Simulation summary

Q: What does DD-PBE0 on r2SCAN+rVV10 geometries give for yttrium-doped TiO2 anatase with interstitial lithium (2 Y in place of Ti and 2 Li_int in 8 formula units) (lowest arrangement found, stress-free, space group P-1) (remark: not checked against measurements; the anatase cell is partly reconstructed)?
A: The computed band gap is 3.75 eV.

Q: What does ωB97M-V//ωB97X-D3(BJ) give for gaseous RuH3⁺ (triplet, rearranged, cation of: ruthenium trihydride) (remark: the singlet is spin-contaminated, so the true gap is probably about twice this)?
A: The electronic energy of the singlet relative to the triplet is 0.28 eV.

Task: estimate the optB88-vdW//r2SCAN+rVV10 result for the reaction AsH3 → AsH2* + H* (opening one of the surface's Si-Si bonds) on Si(100)-(2×1), with one Cl on each dimer atom (1.18 nm² cell) (remark: not checked against measurements).
Answer: reaction energy (from the separated reactants to the adsorbed products) 0.24 eV

Task: estimate the r²SCAN result for N on O's site in amorphous In-Ga oxide (In:Ga = 3:1) (Fermi level at the conduction band minimum, against ½N2 and ½O2) (remark: a learned potential made the glass; not checked against measurements, and a related check on crystals missed; a single hole may be bound too weakly).
Answer: standard deviation over sites of the formation energy (charge 0) 0.17 eV

Task: estimate the harmonic transition-state theory on RPBE//rev-vdW-DF2 result for the dissociation of adsorbed MoO2(NH2)Cl into adsorbed MoO2(NH)Cl and H on Mo/N-terminated β-Mo2N(001).
Answer: log10 of the forward rate constant in s⁻¹ (200 °C) -1.9, log10 of the forward rate constant in s⁻¹ (300 °C) 0.7 and log10 of the forward rate constant in s⁻¹ (400 °C) 2.6

Q: What does r2SCAN on HSE06 geometries give for a complex of F in an interstitial position and F in an interstitial position (F_{i}–F_{i}) in 4H-carborundum (P63mc, hexagonal) (4H polytype, charge -1, spin 1/2, about Cs symmetry, nucleus: C with 4 Si at 1.85 to 1.89 Å, 2.65 Å from the atom with the most spin, mean of 2 alike) (remark: this charge is never the stable one)?
A: The net spin on the atom (in its Voronoi cell) is 0.037 electrons.

Q: What does r2SCAN on r2SCAN+rVV10 geometries give for an O atom (in CH2O; bonded to C, and to Si of the surface; accepting an H bond from O) of reacted HCHO (turned into CH3O2 (with OH from the slab, on Si)) on hydroxylated α-quartz SiO2(0001) (9.7 geminal OH/nm²) (coverage 0.70 per nm²) (remark: other products may be lower)?
A: The Bader charge of O (ground state) is -1.39 e, the Bader charge of O (with the core hole, counting its charge) is -0.79 e and the adsorbate's gain of Bader electrons with the core hole (which overstates the charge transfer) is 0.29.

Q: What does GGA-PBEsol give for randomly placed Si vacancies in cubic cobalt monosilicide (CoSi) (P213, cubic) (3.1 per 100 lattice sites, or 6% of the Si sites, begun with parallel moments)?
A: The rough share of the projected density of states at the Fermi level (on Co) is 96 % and the rough share of the projected density of states at the Fermi level (on Si) is 4 %.

Task: estimate the r2SCAN+rVV10 result for the etch step (*Ge)GeCl3 + *Ge-Cl → *Ge-*Ge + GeCl4(g), where the two that stay were already bonded before the step (GeCl4 leaving, with a neighbour's Cl; once the site has reacted with 2 Cl2) on Ge(100) 2×1 with both atoms of every dimer bearing one Cl (1.28 nm² cell) (remark: this method missed its lab check on barriers; includes the strain of a crowded layer).
Answer: activation barrier 0.43 eV and reverse barrier (from the adsorbed products) 0.63 eV

Q: What does r2SCAN+rVV10//rev-vdW-DF2 give for Rh(CH3C(O)CHC(CH2)O)(CO)2/Rh(211) (remark: the same calculation in rev-vdW-DF2 missed its lab check; the slab's lower magnetic state isn't used)?
A: The formation energy (against Rh(s), CH4(g), H2O(g) and H2(g)) is 6.48 eV.

Q: What does optB88-vdW//r2SCAN+rVV10 give for the reaction Hf(OiPr)4 → C12H27HfO4* + H* (by C-H scission; Hf(OiPr)4 = tetraisopropoxohafnium) at a full inhibitor layer of butanethiol (bound by BuSH → C4H9S* + ½ H2; 6.1 per nm²), less one molecule per cell, on bare Cu(111) (1.48 nm² cell) (remark: not checked against measurements; an unconfirmed saddle)?
A: The transition-state energy (relative to the separated reactants) is 0.61 eV, the activation barrier (from the adsorbed state) is 1.87 eV and the shift of the transition-state energy by the inhibitor (inhibited less uninhibited surface, each at its best site) is 1.30 eV.

Q: What does r2SCAN+rVV10//rev-vdW-DF2 give for the reaction Al(CH3CH(CH2)CH3)(dmap)* → Al(CH3CH(CH2)CH3)* + dmap* on Al/Ni-terminated NiAl(110) (dmap: 1-dimethylamino-2-propoxide) (remark: this method puts whole depositions too far uphill)?
A: The reaction energy (each species adsorbed separately) is 0.84 eV.

Q: What does RPBE on rescaled r2SCAN geometries give for a free-standing 0.46 nm diameter [100] nanowire of cubic elemental silver (Ag) (Fm-3m, cubic) (4 atoms per repeat) (remark: this method missed its lab check on elements' work functions)?
A: The work function is 4.10 eV.

Q: What does GGA-PBEsol give for polar orthorhombic (Pca21) ZrO2 with Fe on 12.5% of the cation sites and compensating vacancies on 3.12% of the O sites (stress-free, one quasi-random Zr28Fe4O62 cell, uniform polarization reversal with oxygen crossing the cation planes, through Pbcm) (remark: the same calculation in r2SCAN+rVV10 missed its lab check; includes an atom's hop to another site; an electronic state is unsure; real films switch at far lower fields)?
A: The intrinsic coercive field from the path's steepest slope (forward) is 13.7 MV/cm and the intrinsic coercive field from the path's steepest slope (backward) is 11.6 MV/cm.

Task: estimate the LDA result for wz-GaN with a cation-site B concentration of 4.17% ((0001) film at -3% biaxial strain, one quasi-random Ga46B2N48 cell, lowest unconstrained path found for polarization reversal in 48 formula units) (remark: not checked against measurements).
Answer: switching barrier 131.7 meV per formula unit

Q: What does one-shot HSE06 on r2SCAN+rVV10 orbitals and geometries give for a free-standing (111) slab of cubic (Fm-3m) ZrO2 with 3 cation layers (bare, held to its symmetry) (remark: not checked against measurements)?
A: The energy of the crystal that it was cut from relative to the bulk monoclinic (P21/c) phase is 174.4 meV per cation.

Task: estimate the HSE result for a Sb atom occupying a Zn lattice site (Sb_{Zn}) in rhombohedral IGZO (ZnInGaO4) (R3m, rhombohedral) (ordered model, charge +1) (remark: its small supercell probably lowers the symmetry).
Answer: distance from Sb to O (the nearest O) 2.04 Å, stretching force constant between Sb and O (the nearest O) 11.0 eV/Å², distance from Sb to O (the 2nd nearest O) 2.12 Å, stretching force constant between Sb and O (the 2nd nearest O) 6.5 eV/Å², distance from Sb to O (the 3rd nearest O) 2.12 Å and stretching force constant between Sb and O (the 3rd nearest O) 4.3 eV/Å²

Q: What does ωB97M-V//ωB97X-D3(BJ) give for the gas-phase dissociative electron attachment e⁻ + GeH3(OiPr) → GeH3⁻ + OiPr (remark: not checked against measurements)?
A: The thermochemical threshold energy at 0 K is 2.07 eV.

Q: What does r2SCAN+rVV10 + spin-orbit coupling give for F atom adsorbed on the surface of a freestanding 1T-ZrSe2 monolayer (remark: depends on the cell's size; the same atoms are lower as another defect; such values missed their lab check)?
A: The transition level above valence band (+1/0) is -0.89 eV, the transition level below conduction band (+1/0) is 1.58 eV and the transition level relative to the vacuum level (+1/0) is -6.72 eV.

Task: estimate the RPBE//rev-vdW-DF2 result for an adlayer of atomic H on Ru/Si-terminated CsCl-type RuSi(110) (0.97 nm² cell) (remark: not checked against measurements; the surface itself rearranges).
Answer: mean formation energy per adsorbate (20.6 per nm², against H2(g)) 0.08 eV and mean formation energy per adsorbate (23.7 per nm², against H2(g)) 0.14 eV

Task: estimate the ωB97M-V//ωB97X-D3(BJ) result for the gas-phase dissociative electron attachment e⁻ + Ga(iPr)3 → Ga(iPr)2 + iPr⁻ (remark: not checked against measurements).
Answer: thermochemical threshold energy at 0 K 3.05 eV

Q: What does PBE0-D3(BJ)//ωB97X-D3(BJ) give for the gas-phase dissociative ionization e⁻ + MgMe(OH) → Mg(OH)⁺ + CH3 + 2 e⁻ (remark: not checked against measurements)?
A: The thermochemical threshold energy at 0 K is 10.13 eV.

Q: What does rev-vdW-DF2 give for interstitial W inside the layer in free-standing monolayer WS2 (2H) under 2% biaxial compression (remark: the same atoms are lower as another defect; such values missed their lab check)?
A: The transition level above valence band (+1/0) is 0.04 eV, the transition level below conduction band (+1/0) is 1.83 eV, the transition level relative to the vacuum level (+1/0) is -5.80 eV, the transition level above valence band (0/-1) is 2.13 eV, the transition level below conduction band (0/-1) is -0.25 eV and the transition level relative to the vacuum level (0/-1) is -3.72 eV.

Q: What does rev-vdW-DF2 give for AlClI/Al3Sc(111) with mixed Al/Sc termination?
A: The shortest bond from adsorbate Al to surface Al is 2.66 Å, the shortest bond from adsorbate Al to surface Sc is 2.98 Å, the shortest bond from adsorbate I to surface Sc is 3.01 Å, the Al-Cl bond length within the adsorbate is 2.13 Å and the Al-I bond length within the adsorbate is 2.67 Å.

Task: estimate the ωB97X-D3(BJ) result for gaseous SiMe(OEt)⁺ (doublet, cation of: ethoxo(methyl)silicon).
Answer: zero-point energy 2.928 eV

Q: What does r2SCAN-D4//ωB97X-D3(BJ) give for the gas-phase dissociation InMe(OEt) → In(OEt) + CH3 (remark: not checked against measurements)?
A: The bond dissociation energy at 0 K is 0.64 eV.

Q: What does r2SCAN on r2SCAN+rVV10 geometries give for reacted N2O (split into N2 (on Ti) and O (on Si and Ti)) on clean C54-TiSi2(001) (coverage 0.64 per nm²) (remark: the thin slab distorts; the surface is metastable, as it has a lower form; other products may be lower)?
A: The work function with the adsorbate is 4.04 eV.

Q: What does HSE give for an As atom occupying a Ge lattice site (As_{Ge}) in cristobalite-like germanium(IV) selenide (I-42d, tetragonal) (with the pure elements as reservoirs) (remark: not checked against measurements)?
A: The formation energy with Fermi level in mid gap is 1.66 eV, the most stable charge with Fermi level in mid gap is 0.00 e, the formation energy with Fermi level at valence band top (charge +1) is 0.45 eV, the formation energy with Fermi level at valence band top (charge 0) is 1.66 eV and the formation energy with Fermi level at valence band top (charge -1) is 2.91 eV.

Q: What does r²SCAN give for Ni on Si's site in Si2ON2 (Cmc21)?
A: The distance from the Ni atom to its nearest neighbour, O (charge -1) is 1.79 Å, the displacement of the Ni atom from the lattice site (charge -1) is 0.09 Å, the distance from the Ni atom to its nearest neighbour, O (charge -2) is 1.87 Å, the displacement of the Ni atom from the lattice site (charge -2) is 0.21 Å, the distance from the Ni atom to its nearest neighbour, O (charge -3) is 1.87 Å and the displacement of the Ni atom from the lattice site (charge -3) is 0.54 Å.

Q: What does PBEsol on r2SCAN+rVV10 geometries give for a rutile TiO2 supercell of 12 formula units containing 1 titanium vacancy and 4 Ta substituting for Ti (lowest arrangement found, stress-free, space group Pm, the ideal rutile cell's axes a ≤ b) (remark: not checked against measurements; the rutile cell can't hold a distortion that may lower it)?
A: The mean Born effective charge of Ti along a is 5.76 e, the mean Born effective charge of Ti along b is 5.76 e, the mean Born effective charge of Ti along c is 7.03 e, the mean Born effective charge of Ta along a is 8.00 e, the mean Born effective charge of Ta along b is 8.00 e and the mean Born effective charge of Ta along c is 6.96 e.

Q: What does r2SCAN+rVV10 give for the band of the torsion of OH bonded to Hf (one mode per cell) at the reacting site before the step (O)2HfCl2* + H2O → (O)2HfCl(OH)* + HCl (earlier: HfCl4 binds at O-H and loses Cl as HCl, then the grafted group loses Cl as HCl to another O-H) on hydroxylated (-111) surface of monoclinic HfO2 with 2.3 terminal OH/nm² and 2.3 bridging OH/nm² (1.3 nm² cell) (remark: not checked against measurements)?
A: The infrared intensity (per cell, field normal to the surface) is 17 km/mol.

Task: estimate the LAK result for hexagonal LuPdIn (P-62m, hexagonal) (r2SCAN structure).
Answer: ballistic conductance per area (across the (0001) plane) 0.627 ×10¹⁵ S/m², ballistic conductance per area (across the (10-10) plane) 0.338 ×10¹⁵ S/m², ballistic conductance per area (across the (11-20) plane) 0.347 ×10¹⁵ S/m² and ballistic conductance per area (across the (10-11) plane) 0.609 ×10¹⁵ S/m²